Relaxed structures from a DFT study of interstitial O near the interface of amorphous HfO2 on amorphous In2O3

They can include metastable forms and reference structures, such as a clean host or a free molecule. Learned potentials proposed many of the starting structures, and made any amorphous part.

A periodic cell (Hf80In104O317), relaxed in HSE06:
501
Lattice="11 11 0 -11 11 0 0 0 26.2338" pbc="T T T"
O -0.133 9.497 0.026
O -0.113 20.493 0.069
Hf -3.282 8.139 0.229
Hf -5.469 5.514 0.329
O -1.485 7.149 0.283
Hf 7.705 8.124 0.251
O -5.15 9.48 0.269
O 5.774 9.463 0.308
O -1.488 18.173 0.301
O 0.004 4.522 0.396
O 0.002 15.556 0.402
Hf -5.436 16.505 0.352
O 3.861 6.446 0.537
In 1.789 5.664 0.582
In -1.165 11.246 0.63
In 9.832 11.242 0.606
O -9.907 11.812 0.608
O 1.043 11.861 0.573
In 1.776 16.707 0.631
O 3.849 17.472 0.571
O -3.26 11.863 0.736
O 7.726 11.857 0.744
O 2.716 3.649 0.988
O 2.713 14.683 1.005
O 2.725 9.711 1.109
O -8.165 9.653 1.213
In 0.772 2.892 1.443
In 4.21 8.307 1.374
In -5.261 11.354 1.391
In 5.72 11.351 1.417
In 0.758 13.912 1.43
In -6.619 8.289 1.463
O 6.504 7.124 1.634
O -4.545 7.19 1.638
O -7.208 12.275 1.607
O 3.773 12.29 1.623
O -2.343 9.32 1.693
O 8.633 9.329 1.715
O -1.088 1.949 1.9
In -0.269 8.318 1.907
O -1.099 12.97 1.915
In -3.057 13.865 2.042
In 7.949 13.859 2.039
In -0.314 19.34 1.958
O 1.503 7.217 2.069
O -5.417 15.611 2.126
O 5.571 15.635 2.107
O 1.445 18.227 2.125
In -8.867 11.158 2.496
In 2.103 11.167 2.462
O -4.879 13.02 2.631
O 6.114 13.044 2.627
In -6.8 14.082 2.69
In 4.203 14.09 2.702
O -2.707 4.742 2.946
O 1.006 4.737 2.896
O 0.999 15.736 2.901
O -2.698 15.729 2.979
O 0.223 10.149 3.072
O 0.22 21.169 3.118
O -5.359 10.183 3.216
O 1.363 1.951 3.312
O 5.647 10.24 3.275
O 1.347 12.956 3.301
In -4.429 5.913 3.436
O -6.784 7.551 3.431
O 4.185 7.61 3.361
In -3.511 9.217 3.359
In 7.469 9.225 3.384
In -4.411 16.915 3.437
In -0.84 5.316 3.619
In -0.835 16.333 3.633
O -0.923 7.421 3.748
In 2.354 6.46 3.79
In 2.355 17.47 3.812
O -0.978 18.433 3.772
In -0.716 1.434 3.935
In -0.719 12.469 3.946
O -2.748 13.044 4.109
O 8.253 13.034 4.098
O 3.486 4.529 4.163
O 3.487 15.523 4.17
O -3.776 7.563 4.455
O 7.179 7.577 4.483
O -8.321 10.579 4.53
O 2.667 10.582 4.523
In -4.658 11.977 4.564
In 6.344 11.989 4.572
O -6.641 13.041 4.64
In 1.576 3.617 4.665
O 4.365 13.034 4.655
In 1.582 14.615 4.662
O -0.564 3.416 4.765
O -0.558 14.437 4.803
In -6.787 9.071 4.877
In 4.209 9.078 4.86
O -3.101 10.473 4.936
In 0.793 9.591 5.035
O 7.894 10.471 4.971
In 0.799 20.617 5.089
O 2.23 8.048 5.294
O 2.229 19.063 5.318
O -4.575 5.016 5.407
O -4.578 16.023 5.407
In -2.671 3.56 5.569
O 1.279 5.587 5.574
In -2.014 7.498 5.633
In -2.694 14.583 5.556
O 1.281 16.596 5.568
O -0.308 0.478 5.71
O -1.756 5.471 5.676
O -0.294 11.47 5.69
O -1.775 16.487 5.678
In -2.041 18.515 5.656
In 4.798 14.749 5.808
In -6.204 14.754 5.801
O -5.896 10.718 6.131
In -7.783 11.905 6.126
In 3.207 11.895 6.141
O 5.076 10.714 6.181
O -4.313 13.406 6.214
O 6.701 13.393 6.23
O 1.823 2.554 6.433
O -0.637 8.892 6.449
O 1.824 13.545 6.423
O -0.651 19.902 6.48
O -6.354 7.946 6.64
O 4.628 7.949 6.633
In -1.995 10.538 6.656
In 8.984 10.552 6.693
In -0.224 4.944 7.031
In 2.616 6.736 6.994
In -0.238 15.948 7.008
In 2.618 17.74 6.999
In -4.972 6.35 7.142
In 6.018 6.365 7.138
O 4.186 5.233 7.216
O -3.389 7.863 7.163
O 7.594 7.862 7.187
O 4.176 16.238 7.21
O -1.352 3.112 7.436
O -6.78 13.371 7.449
O -1.358 14.122 7.45
In 0.34 1.575 7.542
In 0.336 12.585 7.53
O 4.215 13.384 7.453
O -9.105 10.904 7.573
O 1.89 10.92 7.625
In -4.993 12.372 7.846
In -5.242 9.337 7.862
In 5.697 9.366 7.885
In 5.995 12.381 7.872
O -3.58 10.772 8.044
O 1.584 5.025 8.145
O 7.392 10.771 8.088
O 1.559 16.013 8.137
O -0.912 6.427 8.332
O -0.935 17.442 8.312
O -0.863 11.1 8.384
O 10.127 11.099 8.408
In 2.966 3.604 8.546
In 2.969 14.623 8.549
O -3.707 5.146 8.592
O 1.677 7.69 8.562
In 0.401 9.289 8.591
O -3.736 16.156 8.61
O 1.656 18.684 8.555
In 0.356 20.272 8.596
O -6.267 10.941 8.943
O 4.688 10.992 9.007
In -2.714 7.169 9.069
O -5.033 7.649 9.086
O 5.941 7.688 9.099
In -2.735 18.171 9.088
O 1.537 2.142 9.363
In -2.28 3.49 9.358
O 1.502 13.183 9.359
In -2.3 14.5 9.355
In -8.308 11.317 9.548
In 2.656 11.372 9.618
O -4.367 13.37 9.576
O 6.608 13.397 9.591
In 0.709 6.053 9.733
O -1.412 8.86 9.678
In 0.681 17.062 9.703
O -1.445 19.872 9.718
O -0.509 4.314 9.968
In -2.348 10.79 9.981
In 8.618 10.805 10.037
O -0.565 15.372 10.019
O 4.04 4.167 10.185
O 4.06 15.227 10.155
In -4.975 15.463 10.168
In 6.052 15.488 10.163
O -9.595 9.951 10.384
O 1.38 9.981 10.437
O -1.699 1.795 10.624
O -1.676 12.803 10.626
O -4.277 9.97 10.767
O 6.64 10.048 10.836
In -5.345 11.757 10.796
In 5.566 11.871 10.846
In 0.406 2.889 11.117
In -5.313 7.994 11.136
In 5.657 7.995 11.14
In 0.36 13.896 11.093
O -3.056 7.301 11.156
O -7.422 7.432 11.245
O -3.082 18.301 11.175
O -3.165 4.253 11.302
O 3.561 7.435 11.262
O -7.309 12.032 11.258
O 3.598 12.18 11.336
O -3.192 15.239 11.308
O 0.459 7.175 11.443
O 0.447 18.154 11.431
O 1.661 4.793 11.53
O 1.675 15.747 11.538
O -5.25 5.905 11.703
O 5.722 5.892 11.698
In -1.305 8.271 11.803
In -1.323 19.269 11.832
In 1.985 19.592 11.829
In 1.991 8.603 11.867
In 3.67 16.422 11.941
In 3.645 5.424 11.955
O -1.956 10.283 12.054
O 8.967 10.26 12.126
In -2.728 13.57 12.427
In 8.305 13.58 12.43
O -4.257 12.15 12.468
O 6.708 12.238 12.486
In -3.316 5.873 12.707
O 0.963 12.602 12.716
In -3.351 16.861 12.719
O 1.143 1.763 12.767
O -0.771 3.684 12.855
In -7.807 13.126 12.924
O -0.761 14.686 12.879
In 0.218 16.515 12.924
In 0.232 5.526 12.983
O -5.175 8.698 13.147
O 5.787 8.68 13.137
In 3.046 13.261 13.059
O -6.583 14.714 13.114
O 4.467 14.714 13.1
In -3.786 10.244 13.224
In 7.066 10.291 13.156
O 0.19 9.078 13.29
In -0.485 11.026 13.286
O 0.187 20.004 13.306
O -1.496 6.791 13.383
O -1.512 17.764 13.396
O -7.9 9.066 13.509
O 3.099 9.128 13.539
In 10.166 10.748 13.751
O -1.725 12.569 14.002
O 9.294 12.588 14.024
O 3.977 17.089 14.131
O 3.966 6.111 14.159
O -3.824 14.448 14.155
O 7.225 14.439 14.192
O 1.637 14.897 14.213
O 1.476 4.129 14.304
Hf 0.179 2.663 14.539
O -4.258 5.987 14.544
O -7.302 11.962 14.545
O 3.679 12.034 14.601
Hf 0.12 13.671 14.599
O -4.291 16.975 14.557
O 0.805 6.57 14.728
Hf -6.49 8.086 14.669
Hf 4.49 8.122 14.697
O -2.288 9.287 14.676
O 8.824 9.307 14.708
In -8.769 10.426 14.75
In 2.263 10.479 14.836
Hf -5.614 15.322 14.8
Hf 5.438 15.299 14.787
O 0.772 17.373 14.76
O 0.534 0.552 15.134
Hf -0.548 8.078 15.118
O 6.931 11.318 15.134
O -4.095 11.362 15.133
O 0.514 11.584 15.113
Hf -0.543 18.935 15.189
Hf 2.414 5.562 15.523
Hf 2.462 16.481 15.507
Hf -3.067 13.213 15.604
Hf 7.976 13.191 15.635
O -1.298 3.594 15.667
O 6.189 8.416 15.722
O 1.197 8.917 15.735
O -1.331 14.626 15.663
O 1.178 19.855 15.716
O -4.861 8.389 15.807
O 3.582 3.897 15.923
O 3.626 14.852 15.924
O -7.178 9.754 16.049
O 3.88 9.786 16.076
Hf -6.071 11.624 16.16
Hf 4.95 11.633 16.206
O -5.111 13.606 16.25
O -1.764 6.529 16.253
O 3.34 7.247 16.326
O 5.929 13.593 16.268
O -1.818 17.489 16.258
O 3.342 18.183 16.285
Hf -3.84 6.836 16.415
Hf -3.884 17.83 16.435
Hf 8.085 10.02 16.532
Hf -2.914 10.085 16.474
O 0.948 2.466 16.57
O -1.856 11.84 16.584
O 9.193 11.762 16.586
O 0.899 13.473 16.603
O -5.269 5.344 16.675
O -5.309 16.352 16.707
O -0.964 9.375 16.898
O -1.018 20.162 16.968
Hf -1.593 4.738 17.267
Hf -1.631 15.727 17.301
Hf 2.332 19.56 17.334
Hf 0.14 0.831 17.417
O 1.753 5.101 17.38
Hf 2.259 8.565 17.388
O -4.761 10.702 17.443
Hf 0.092 11.799 17.394
O 1.793 16.065 17.374
O -2.946 3.227 17.484
O 6.289 10.762 17.494
O -2.985 14.227 17.476
Hf 2.587 3.168 17.629
O -7.358 12.186 17.555
O 3.666 12.178 17.623
Hf 2.59 14.129 17.646
O -3.182 8.383 17.737
O 7.637 8.361 17.737
O -9.541 10.392 17.944
O 1.514 10.451 17.891
Hf -4.768 14.99 18.011
Hf 6.255 14.988 17.993
O 0.658 7.517 18.134
O 0.752 18.487 18.129
O -3.352 5.62 18.233
O -3.363 16.612 18.261
O -6.591 14.404 18.582
O 4.415 14.453 18.561
O -0.378 4.459 18.771
Hf -1.093 8.629 18.808
O 8.522 10.3 18.849
O -2.525 10.39 18.816
O -0.375 15.48 18.775
O 1.525 1.7 18.94
O 1.505 12.704 18.949
O -0.902 1.564 19.039
O -0.906 12.573 19.04
Hf -0.909 19.636 18.957
O -7.683 9.058 19.093
Hf -4.429 9.696 19.11
Hf 6.568 9.658 19.124
O 3.147 9.055 19.214
Hf -8.028 11.159 19.325
Hf 1.203 5.848 19.364
O -5.135 7.864 19.415
O 5.796 7.851 19.432
Hf 2.917 11.168 19.381
Hf 1.24 16.845 19.351
O 2.136 3.919 19.631
O 3.137 6.285 19.6
O 2.144 14.91 19.635
O 3.161 17.297 19.613
O -1.95 7.197 19.899
O 4.949 10.726 19.9
O -5.988 10.814 19.89
O -1.978 18.271 19.913
Hf 0.254 2.946 20.126
Hf 0.25 13.954 20.126
O -4.874 15.483 20.09
O 6.146 15.466 20.084
Hf -3.851 6.404 20.214
O -0.512 9.901 20.248
Hf -3.867 17.422 20.228
Hf -2.039 11.6 20.43
Hf 8.931 11.583 20.424
O -0.469 21.001 20.373
Hf -6.961 7.709 20.523
Hf 4.003 7.689 20.536
Hf -6.914 14.683 20.543
Hf 4.097 14.669 20.527
O -3.766 12.814 20.617
O 7.188 12.788 20.59
O 0.441 18.527 20.601
O 0.493 7.432 20.653
O 3.662 12.703 20.792
O -7.366 12.717 20.853
O -3.801 10.247 21.059
O 7.14 10.212 21.06
O -8.867 10.625 21.097
O 0.277 4.922 21.169
O 1.913 10.759 21.216
O 0.3 15.96 21.168
O -1.41 2.482 21.32
O -2.577 5.134 21.298
O -1.388 13.482 21.341
O -2.564 16.163 21.296
O -5.524 6.659 21.517
O 5.464 6.652 21.527
Hf 5.616 11.754 21.531
Hf -5.334 11.788 21.553
Hf 0.837 9.102 21.742
Hf -1.105 6.535 21.84
Hf -3.55 14.515 21.841
Hf 7.417 14.492 21.809
Hf 0.893 20.153 21.824
Hf -1.101 17.584 21.856
O 1.133 2.53 21.991
O 3.195 4.712 22.004
O -3.194 7.58 22.005
O 1.105 13.494 21.991
O 3.203 15.707 21.988
O -3.2 18.58 22.043
O 2.762 8.076 22.073
O 5.366 13.848 22.141
O -5.609 13.858 22.139
O 2.793 19.064 22.07
O -1.664 11.118 22.376
O 9.102 11.189 22.398
O -0.994 8.519 22.647
O -6.712 10.94 22.736
O 4.24 10.923 22.736
Hf -8.489 12.055 22.716
O -0.985 19.555 22.699
O -10.42 11.213 22.804
Hf 2.482 12.081 22.813
Hf -2.951 9.551 22.884
Hf 8 9.561 22.921
Hf 1.302 4.448 23.007
Hf 1.319 15.471 23.001
O -4.547 4.775 23.193
O 0.65 6.459 23.192
O -4.551 15.783 23.213
O 0.692 17.506 23.17
Hf -0.874 1.817 23.259
Hf -0.76 12.787 23.28
Hf -4.515 6.794 23.386
Hf 6.434 6.807 23.391
O -4.2 11.307 23.526
O 8.175 13.736 23.486
O -2.785 13.76 23.504
O -4.841 8.827 23.622
O 6.717 11.303 23.557
Hf -6.574 15.377 23.647
Hf 4.434 15.388 23.625
O 6.125 8.829 23.663
O 1.128 9.025 23.845
O 0.828 11.598 23.817
O -7.957 13.758 23.82
O 3.012 13.815 23.833
O -1.777 6.269 23.916
O -1.711 17.273 23.935
O 1.2 20.043 23.909
O -0.291 3.663 23.969
O 4.528 6.424 23.991
Hf 2.594 7.299 24.028
O -0.238 14.659 23.986
O 4.573 17.418 24.007
Hf 2.629 18.295 24.039
O -10.211 11.712 24.146
O 2.483 5.192 24.503
Hf -5.967 10.286 24.547
O 2.497 16.225 24.491
Hf 5.001 10.313 24.557
Hf -0.539 7.861 24.696
Hf -0.533 18.886 24.727
O -2.43 8.994 24.805
O 8.565 9.012 24.836
O 3.48 8.918 24.938
O -7.863 11.36 24.871
O 3.141 11.448 24.878
O -7.436 8.871 24.977
O -1.623 12.118 25.019
O 9.321 12.106 25.01
Hf -3.55 12.756 25.103
Hf 7.408 12.765 25.121
In -1.583 4.744 25.343
In -1.572 15.719 25.324
O -4.117 6.556 25.431
O -4.123 17.558 25.416
Hf 1.753 10.133 25.543
O -6.018 14.883 25.537
O 4.988 14.884 25.521
O 1.242 7.308 25.608
O -5.509 12.117 25.584
O 5.472 12.126 25.625
O 1.277 18.349 25.636
Hf -9.149 10.014 25.685
In -7.453 13.201 25.872
In 3.546 13.252 25.898
O -3.119 3.565 26.178
O -3.117 14.569 26.183

A periodic cell (Hf80In104O317, charge -1, net moment 1 μB), relaxed in HSE06:
501
Lattice="11 11 0 -11 11 0 0 0 26.2338" pbc="T T T"
O -0.132 9.504 0.026
O -0.127 20.495 0.06
Hf -3.273 8.128 0.242
Hf -5.452 5.512 0.339
O -1.475 7.185 0.318
Hf 7.709 8.112 0.254
O -5.168 9.479 0.29
O 5.756 9.451 0.317
O -1.489 18.17 0.303
O -0.006 4.493 0.371
O 0.001 15.554 0.406
Hf -5.432 16.499 0.357
O 3.861 6.434 0.531
In 1.78 5.644 0.564
In -1.163 11.245 0.646
O 1.04 11.87 0.576
In 1.786 16.696 0.574
O 3.858 17.459 0.56
In 9.82 11.224 0.653
O -9.935 11.809 0.686
O 7.716 11.848 0.767
O -3.252 11.873 0.756
O 2.713 3.65 0.997
O 2.716 14.678 1.006
O 2.705 9.716 1.1
O -8.215 9.664 1.193
In 4.172 8.302 1.35
In 0.765 2.881 1.445
In -6.677 8.302 1.41
In 5.714 11.342 1.424
In -5.264 11.359 1.4
In 0.76 13.916 1.436
O 6.529 7.099 1.636
O -4.525 7.164 1.636
O -7.208 12.28 1.616
O 3.771 12.285 1.629
O -2.352 9.343 1.7
O 8.633 9.332 1.714
O -1.103 1.954 1.924
In -0.267 8.315 1.899
O -1.092 12.974 1.929
In -0.294 19.327 1.937
In -3.055 13.853 2.043
In 7.938 13.852 2.042
O 1.509 7.208 2.056
O -5.421 15.607 2.134
O 5.577 15.623 2.115
O 1.454 18.198 2.096
In -8.871 11.157 2.504
In 2.096 11.168 2.457
O -4.879 13.023 2.647
O 6.107 13.035 2.642
In -6.803 14.08 2.696
In 4.201 14.087 2.704
O 0.993 4.731 2.891
O 0.994 15.72 2.911
O -2.715 4.722 2.983
O -2.704 15.7 3.026
O 0.224 10.144 3.072
O 0.216 21.149 3.121
O -5.36 10.205 3.245
O 1.358 1.952 3.332
O 4.184 7.614 3.343
O 5.647 10.238 3.293
O 1.351 12.953 3.311
In -4.43 5.917 3.435
O -6.792 7.572 3.392
In -3.518 9.225 3.36
In 7.474 9.228 3.383
In -4.413 16.914 3.439
In -0.844 5.32 3.622
In -0.831 16.332 3.635
O -0.923 7.425 3.747
In 2.357 6.458 3.778
In 2.362 17.462 3.79
O -0.972 18.429 3.762
In -0.718 1.448 3.952
In -0.713 12.471 3.955
O -2.744 13.023 4.117
O 8.248 13.029 4.116
O 3.481 4.535 4.165
O 3.489 15.53 4.17
O -3.783 7.569 4.455
O 7.181 7.579 4.48
O -8.322 10.578 4.539
O 2.67 10.58 4.523
In -4.66 11.976 4.572
In 6.342 11.988 4.582
O -6.65 13.047 4.649
In 1.574 3.62 4.667
O 4.355 13.039 4.662
In 1.585 14.615 4.666
O -0.567 3.427 4.786
In 4.216 9.08 4.846
O -0.559 14.435 4.822
In -6.781 9.075 4.858
In 0.796 9.586 5.032
O -3.104 10.459 4.954
O 7.893 10.464 4.98
In 0.797 20.605 5.08
O 2.235 8.044 5.284
O 2.233 19.054 5.299
O -4.582 5.025 5.41
O -4.586 16.032 5.41
In -2.703 14.591 5.53
In -2.686 3.576 5.558
O 1.273 5.591 5.568
In -2.019 7.509 5.627
O 1.276 16.596 5.564
In -2.04 18.518 5.649
O -0.305 0.475 5.715
O -1.765 5.482 5.681
O -0.287 11.466 5.694
O -1.779 16.491 5.679
In -6.208 14.758 5.805
In 4.796 14.752 5.813
O -5.896 10.73 6.142
In -7.787 11.907 6.131
In 3.204 11.895 6.142
O 5.081 10.727 6.188
O -4.317 13.417 6.213
O 6.691 13.406 6.235
O 1.822 2.559 6.44
O 1.824 13.546 6.427
O -0.631 8.89 6.452
O -0.648 19.898 6.479
O -6.35 7.954 6.623
O 4.633 7.958 6.623
In -1.99 10.538 6.661
In 8.987 10.55 6.696
In -0.23 4.942 7.024
In 2.611 6.736 6.985
In -0.242 15.939 7
In 2.611 17.738 6.984
In -4.976 6.359 7.141
In 6.016 6.371 7.138
O 4.182 5.241 7.215
O -3.388 7.87 7.165
O 7.596 7.866 7.185
O 4.173 16.245 7.211
O -1.356 3.113 7.44
In 0.338 1.58 7.545
In 0.334 12.588 7.533
O -6.781 13.375 7.455
O 4.211 13.385 7.46
O -1.357 14.118 7.456
O -9.104 10.908 7.582
O 1.893 10.921 7.629
In -4.993 12.376 7.845
In -5.242 9.344 7.854
In 5.698 9.369 7.883
In 5.992 12.383 7.873
O -3.577 10.779 8.048
O 1.579 5.024 8.14
O 7.395 10.774 8.094
O 1.554 16.009 8.133
O -0.912 6.424 8.333
O -0.938 17.434 8.308
O -0.859 11.098 8.388
O 10.129 11.1 8.41
In 2.962 3.608 8.547
O 1.655 18.683 8.543
O -3.71 5.151 8.589
O 1.679 7.689 8.556
In 0.405 9.289 8.592
In 2.966 14.624 8.554
O -3.738 16.16 8.61
In 0.364 20.278 8.595
O -6.266 10.943 8.948
O 4.689 10.992 9.011
In -2.713 7.171 9.067
O -5.039 7.656 9.081
O 5.939 7.692 9.098
In -2.734 18.171 9.084
O 1.536 2.146 9.365
In -2.279 3.493 9.357
O 1.501 13.183 9.362
In -2.297 14.504 9.354
In -8.305 11.323 9.554
In 2.657 11.373 9.62
O -4.369 13.374 9.577
O 6.604 13.398 9.592
In 0.708 6.053 9.729
O -1.409 8.86 9.677
In 0.68 17.063 9.694
O -1.442 19.872 9.711
O -0.508 4.315 9.971
In -2.347 10.791 9.982
In 8.617 10.806 10.035
O -0.566 15.376 10.03
O 4.04 4.181 10.181
O 4.061 15.231 10.155
In -4.974 15.465 10.169
In 6.052 15.49 10.161
O -9.589 9.951 10.385
O 1.385 9.977 10.437
O -1.701 1.796 10.62
O -1.676 12.804 10.624
O -4.275 9.972 10.767
O 6.632 10.044 10.846
In -5.342 11.761 10.797
In 5.564 11.872 10.848
In 0.409 2.892 11.119
In -5.312 7.997 11.134
In 5.66 7.999 11.146
In 0.359 13.891 11.094
O -3.056 7.302 11.154
O -7.421 7.432 11.24
O -3.081 18.302 11.17
O -3.164 4.256 11.297
O 3.566 7.439 11.261
O -7.305 12.046 11.258
O 3.596 12.185 11.336
O -3.19 15.241 11.305
O 0.461 7.175 11.44
O 0.451 18.154 11.422
O 1.664 4.796 11.53
O 1.68 15.742 11.536
O -5.248 5.908 11.7
O 5.727 5.896 11.7
In -1.303 8.27 11.803
In -1.321 19.268 11.823
In 1.987 19.592 11.831
In 1.993 8.601 11.873
In 3.673 16.425 11.943
In 3.649 5.429 11.957
O -1.951 10.282 12.051
O 8.968 10.261 12.118
In -2.724 13.572 12.426
In 8.305 13.583 12.424
O -4.251 12.151 12.467
O 6.712 12.237 12.482
In -3.317 5.873 12.708
O 0.961 12.596 12.716
In -3.346 16.861 12.719
O 1.146 1.768 12.764
O -0.772 3.686 12.852
In -7.806 13.136 12.93
O -0.758 14.683 12.877
In 0.219 16.512 12.913
In 0.232 5.525 12.983
O -5.17 8.7 13.143
In 3.042 13.268 13.06
O -6.574 14.72 13.108
O 4.471 14.714 13.098
O 5.801 8.671 13.156
In -3.78 10.244 13.224
In 7.07 10.292 13.158
O 0.199 9.076 13.288
In -0.489 11.017 13.299
O 0.18 19.998 13.294
O -1.497 6.792 13.381
O -1.507 17.764 13.388
O -7.895 9.073 13.503
O 3.108 9.12 13.542
In 10.165 10.747 13.745
O -1.721 12.569 14.001
O 9.293 12.59 14.014
O -3.815 14.455 14.148
O 3.979 17.089 14.125
O 3.98 6.114 14.161
O 7.223 14.448 14.18
O 1.645 14.887 14.208
O 1.473 4.126 14.302
Hf 0.176 2.659 14.542
O -4.258 5.989 14.545
O -7.292 11.968 14.542
O 3.677 12.032 14.594
Hf 0.125 13.667 14.6
O -4.269 16.984 14.564
O 0.812 6.573 14.719
Hf -6.484 8.093 14.671
Hf 4.497 8.123 14.713
O -2.268 9.301 14.67
O 8.816 9.307 14.702
O 0.775 17.369 14.743
In -8.755 10.432 14.759
In 2.265 10.474 14.832
Hf -5.607 15.329 14.8
Hf 5.437 15.304 14.788
O 0.535 0.544 15.117
Hf -0.543 8.076 15.125
O 6.927 11.324 15.128
O -4.083 11.363 15.132
O 0.519 11.582 15.115
Hf -0.533 18.94 15.171
Hf 2.417 5.558 15.52
Hf 2.463 16.483 15.503
Hf -3.058 13.217 15.602
Hf 7.972 13.201 15.627
O -1.302 3.597 15.66
O 1.202 8.916 15.738
O -1.325 14.634 15.653
O 1.191 19.839 15.685
O -4.845 8.389 15.798
O 6.188 8.414 15.769
O 3.588 3.898 15.906
O 3.625 14.857 15.925
O -7.154 9.753 16.029
O 3.88 9.787 16.071
Hf -6.052 11.614 16.153
Hf 4.943 11.641 16.203
O -5.095 13.613 16.241
O -1.762 6.525 16.251
O 3.338 7.245 16.328
O 5.926 13.596 16.26
O -1.79 17.503 16.263
O 3.346 18.184 16.274
Hf -3.836 6.833 16.422
Hf -3.865 17.832 16.441
Hf 8.086 10.043 16.526
Hf -2.902 10.085 16.477
O 0.945 2.448 16.561
O -1.847 11.842 16.582
O 9.186 11.783 16.569
O 0.895 13.476 16.605
O -5.269 5.345 16.678
O -5.298 16.358 16.698
O -0.959 9.364 16.899
O -0.979 20.253 16.944
Hf -1.595 4.731 17.27
Hf -1.618 15.728 17.297
Hf 2.309 19.537 17.333
Hf 0.14 0.806 17.413
O 1.742 5.089 17.362
Hf 2.258 8.56 17.395
O -4.745 10.695 17.446
Hf 0.094 11.8 17.404
O 1.785 16.073 17.366
O -2.953 3.226 17.478
O 6.272 10.741 17.477
O -7.32 12.208 17.542
O -2.969 14.226 17.471
Hf 2.59 3.155 17.62
O 3.657 12.182 17.617
O -3.171 8.377 17.73
O 7.74 8.361 17.745
Hf 2.584 14.141 17.652
O -9.481 10.404 17.878
O 1.508 10.446 17.902
Hf -4.758 14.992 18.001
Hf 6.254 14.992 17.999
O 0.657 7.508 18.124
O 0.711 18.485 18.106
O -3.349 5.614 18.237
O -3.354 16.611 18.25
O 4.412 14.448 18.563
O -6.592 14.454 18.551
O -0.378 4.444 18.765
Hf -1.086 8.616 18.818
O 8.483 10.341 18.834
O -2.507 10.381 18.812
O -0.376 15.475 18.776
O 1.536 1.682 18.927
O 1.506 12.71 18.95
Hf -0.992 19.615 18.899
O -0.898 1.558 19.026
O -7.667 9.035 19.044
O -0.905 12.566 19.048
Hf -4.408 9.668 19.109
Hf 6.558 9.662 19.123
O 3.166 9.069 19.205
Hf -7.995 11.143 19.3
Hf 1.199 5.832 19.354
O -5.123 7.839 19.404
O 5.806 7.84 19.398
Hf 2.917 11.174 19.384
Hf 1.222 16.859 19.365
O 2.147 3.916 19.608
O 3.122 6.311 19.564
O 2.141 14.918 19.636
O 3.14 17.314 19.61
O -1.965 7.197 19.907
O -5.974 10.739 19.892
O 4.955 10.753 19.886
O -2.007 18.253 19.921
Hf 0.271 2.921 20.126
Hf 0.248 13.953 20.134
O -4.863 15.462 20.084
O 6.136 15.464 20.085
Hf -3.859 6.386 20.235
Hf -3.876 17.403 20.236
O -0.511 9.892 20.256
O -0.492 20.974 20.286
Hf -2.043 11.588 20.441
Hf 8.952 11.582 20.433
Hf -6.971 7.729 20.513
Hf 4.002 7.686 20.521
Hf -6.908 14.659 20.524
Hf 4.1 14.67 20.533
O 0.478 7.425 20.636
O -3.771 12.795 20.625
O 7.21 12.789 20.623
O 0.417 18.509 20.586
O -7.273 12.694 20.743
O 3.655 12.707 20.801
O -3.783 10.227 21.057
O 7.114 10.191 21.059
O -8.752 10.57 21.064
O 0.286 4.906 21.157
O 1.909 10.754 21.216
O 0.293 15.947 21.169
O -2.561 5.101 21.297
O -1.39 13.47 21.347
O -2.563 16.144 21.294
O -1.333 2.411 21.352
O -5.543 6.665 21.511
O 5.455 6.652 21.51
Hf -5.374 11.783 21.534
Hf 5.622 11.752 21.538
Hf 0.832 9.089 21.741
Hf -1.096 6.511 21.842
Hf -3.551 14.499 21.843
Hf -1.105 17.585 21.847
Hf 0.869 20.21 21.783
O 1.257 2.546 21.931
Hf 7.434 14.476 21.86
O 3.219 4.718 21.985
O -3.196 7.542 22.027
O 1.101 13.488 21.996
O 3.197 15.698 21.992
O -3.218 18.556 22.045
O 2.759 8.075 22.056
O 5.369 13.844 22.15
O -5.612 13.853 22.146
O 2.78 19.059 22.057
O -1.658 11.106 22.386
O 9.038 11.165 22.41
O -10.507 11.184 22.488
O -1 8.494 22.648
O 4.234 10.917 22.73
O -1.007 19.551 22.682
O -6.724 10.971 22.761
Hf -8.591 12.007 22.766
Hf 2.485 12.081 22.81
Hf -2.956 9.543 22.887
Hf 7.98 9.533 22.915
Hf 1.328 4.414 22.99
Hf 1.311 15.477 23.003
O -4.557 4.785 23.193
O 0.676 6.448 23.166
O -4.549 15.78 23.204
O 0.684 17.502 23.16
Hf -0.778 1.655 23.295
Hf -0.757 12.78 23.286
Hf -4.558 6.811 23.388
Hf 6.413 6.798 23.393
O -4.187 11.297 23.549
O 8.198 13.74 23.527
O -2.778 13.76 23.512
O -4.856 8.836 23.608
O 6.695 11.296 23.561
Hf -6.572 15.354 23.631
Hf 4.425 15.39 23.633
O 6.101 8.821 23.658
O 1.116 9.012 23.842
O 0.834 11.589 23.823
O -7.95 13.752 23.814
O 3.014 13.812 23.84
O -0.247 3.581 23.925
O -1.727 6.223 23.937
O -1.709 17.272 23.939
O 1.181 20.079 23.884
O 4.513 6.414 23.972
Hf 2.581 7.28 24.012
O -0.234 14.652 23.992
O 4.54 17.424 23.993
Hf 2.61 18.323 24.018
O -10.077 11.872 24.321
O 2.483 5.177 24.5
O 2.483 16.229 24.499
Hf -5.962 10.31 24.553
Hf 4.987 10.306 24.558
Hf -0.546 7.835 24.703
Hf -0.54 18.898 24.71
O -2.438 8.969 24.803
O 8.543 8.995 24.831
O 3.463 8.91 24.935
O -7.795 11.373 24.936
O 3.143 11.446 24.876
O -7.46 8.889 24.968
O 9.32 12.027 25.025
O -1.613 12.112 25.029
Hf 7.421 12.721 25.115
Hf -3.538 12.752 25.108
In -1.564 4.606 25.255
In -1.57 15.721 25.323
O -4.129 6.567 25.421
O -4.134 17.558 25.412
Hf 1.739 10.136 25.523
O -6.008 14.887 25.534
O 4.983 14.891 25.527
O 1.234 7.288 25.602
Hf -9.186 10.092 25.643
O -5.479 12.134 25.605
O 5.471 12.116 25.634
O 1.252 18.344 25.61
In -7.438 13.227 25.871
In 3.552 13.247 25.9
O -3.119 3.53 26.182
O -3.111 14.575 26.192
